DFT results

At the vdW-DF2 level, InGaAl8N4P6 in Cm shows an energy of mixing from InAl4N2P3 and GaAl4N2P3 in the R3m structure of -2.815 meV/atom.